First-principles data

When antimony substituting for lanthanum in A-lanthanum(III) oxide (charge -1, spin 1/2, about Cs symmetry, nucleus: La with 7 O at 2.33 to 2.79 Å, 3.93 Å from the atom with the most spin) is calculated with r²SCAN on HSE06 geometries (remark: this charge is never the stable one; the isotropic part lacks core polarization), the ¹³⁹La isotropic hyperfine coupling constant is 10.2 MHz and the b(¹³⁹La) (A∥ = a$_{iso}$ + 2b) is 1.81 MHz.